1. titanium trialuminide (No. 139), B interstitial defect (Bᵢ), P_B₂H₆ = P_H₂ = 1 bar, solid solution only, compounds not considered: PBEsol on rescaled r2SCAN geometries (remark: not checked against measurements) log10 of the equilibrium concentration of dissolved B in atoms per host atom at 100 °C -6.3
2. NiSi (Pnma), interstitial B, under 1 bar each of B2H6 and H2, if no compound forms: r2SCAN+rVV10 on rescaled r2SCAN geometries (remark: not checked against measurements) log10 of the equilibrium concentration of dissolved B in atoms per host atom at 100 °C -21.3, log10 of the equilibrium concentration of dissolved B in atoms per host atom at 400 °C -9.5, log10 of the equilibrium concentration of dissolved B in atoms per host atom at 800 °C -4.0